Simulation summary

Crystal	Symmetry	Case	Functional	Remark	Result	expt.
LaInZnTe₃	P2₁/m, No. 11	-	DFT (PBEsol)	-	cell volume per atom 33.4 A^3/atom	-
Ta₃Nb₂TiC₆	P1̄, No. 2	V_C× (next to 3 Nb and 3 Ta), 24-atom supercell, referenced to the pure elements	DFT (PBEsol)	-	energy of formation 0.41 eV	-
SrSiV2O8	P-3	(10-10) surface, 9.2 Å film	HSE06 hybrid DFT	-	computed minimum direct band gap 4.544 eV	-
PdNiSn	P6̄2m, No. 189	-	MACE-MPA-0 (machine-learned potential)	-	lowest ω_opt(Γ) (< 0 if imaginary) 68.10 1/cm	-
SnGeS2Se2	P21/m	sheet, 1 layer	EV93	doubtful	conduction band minimum below the vacuum level 5.15 eV	-
Ca₂Au₆Sb(101̄0) slab	P3̄m1, No. 164	film thickness 16.5 Å	SevenNet-l3i5 (machine-learned potential)	-	surface formation energy 0.63 J/m2	-
Ni₆Cu₅Al(0 0 1) slab	Immm, No. 71	film thickness 10.7 Å	DFT (PBEsol)	-	surface formation energy 2.27 J/m2	-
V₈Sn(1 0 1) slab	I4/mmm, No. 139	film thickness 8.6 Å	PET-OMat-S (machine-learned potential)	-	surface formation energy 2.22 J/m2	-
MoIrAl(0 0 1) slab	Imma, No. 74	film thickness 11.2 Å	r2SCAN meta-GGA	-	average distance from each atom to its closest neighbor 2.445 Å; separation of the film's two opposite outermost atomic planes 10.19 Å; minimum interatomic distance 2.365 Å	-
LiF	I4/mmm, No. 139	ε_biaxial = -1.6%, strain plane (001)	HSE06@PBE	-	computed largest energy gap near the Fermi level 11.61 eV; computed energy gap between occupied and unoccupied states 11.61 eV	unstrained LiF (rock salt, Fm-3m): band gap 13.7 eV (mostly low-temperature values)
YInO3	P63cm	Ru substituting for In, 1 in 6	DFT-LDA	-	computed energy gap between occupied and unoccupied states 0.000 eV	-
VIrCuGa(1 1 0) slab	F4̄3m, No. 216	film thickness 10.5 Å	r2SCAN meta-GGA	doubtful: the cells may be in different spin or electronic states, so their differences needn't come from the stated change	net magnetization 0.21 μB/atom	-